- clean Si(100)-p(2×2) asymmetric-dimer surface after addition of 13.5 F/nm², one impact of a neutral 5 eV F atom, normal incidence (θ = 0°), target point 0.1 Å from the highest Si atom, passing 1.30 Å from F 0.8 Å above the top and 1.50 Å from F 0.6 Å above the top, slab held at 0 K, depth below the uppermost host atom (negative values above it): r2SCAN molecular dynamics (remark: the total energy wasn't well conserved; one trajectory, not a mean) kinetic energy of the projectile at t = 1.2 fs 5.34 eV, kinetic energy of the projectile at t = 9.8 fs 5.34 eV, kinetic energy of the projectile at t = 18.3 fs 4.83 eV, kinetic energy of the projectile at t = 28.9 fs 1.55 eV, kinetic energy of the projectile at t = 30.4 fs 1.29 eV, kinetic energy of the projectile at t = 41.3 fs 2.52 eV